Calculated properties

formula, space group, case, method, remark, result
trigonal TiS₂, No. 164, "2D sheet, 1-layer", LDA, -, cleavage energy 0.37 J m⁻²
monoclinic GeCSi₁₀, No. 8, -, PBE, -, mean atomic volume 18.9 Å^3/atom
Mg2ZnO3, -, "(001) film, about 9 Å thick ({110} on the underlying cubic axes), with Cu for the outermost Mg", PBE+rVV10L, -, work function Φ 5.75 eV
FeAlF5, Immm, "(100) surface, 7.2 Å film", PET-OMat-S (machine-learned potential), -, surface energy γ 0.61 J m⁻²
ScAlN2, P3m1, "(11-20) surface, 8.3 Å film", PBE, -, mean NN distance 1.913 Å; film thickness (nucleus to nucleus) 6.928 Å; shortest interatomic distance d_min 1.818 Å
Ga2NAs, Pmn21, "(100) surface, 3.6 Å film", r2SCAN, -, calculated energy gap 2.40 eV
triclinic LaB₂O₄Cl, No. 2, "point defect N(O) (site 3 of 4), sublattice concentration 1/16", PBEsol, -, length of lattice vector a 4.224 Å; lattice parameter b 6.615 Å; c lattice constant 8.083 Å; average distance from the dopant site to its nearest neighbor 1.389 Å; ΔV/V (per-atom volumes) 0.428 %
tetragonal Zn₂CdS₃, No. 119, "neutral point defect Oᵢ, supercell of 30 atoms", r2SCAN+rVV10, -, calculated maximum gap around the Fermi energy 1.923 eV; calculated energy separation between the highest filled and lowest empty states 1.923 eV
trigonal Ag₂BaS₂, No. 164, -, PBE, -, calculated maximum gap around the Fermi energy 0.965 eV; calculated energy separation between the highest filled and lowest empty states 0.965 eV
orthorhombic HfTe₅, No. 63, "neutral point defect V(Hf), supercell size: 36 atoms, chemical potential limit: Te-rich", r2SCAN+D3(BJ)-ATM, doubtful: it includes the strain energy of another functional's geometry, defect formation enthalpy ΔHf 1.55 eV
cubic AlAu₂Mn, No. 225, "(110) facet, 4.5 Å slab", PBE, -, net spin moment 1.14 μ_B/atom
trigonal Cd₂ZnSe₂Te, No. 156, "neutral point defect Zn(Te), supercell of 24 atoms", PBE+D3, -, calculated maximum gap around the Fermi energy 0.751 eV; calculated energy separation between the highest filled and lowest empty states 0.000 eV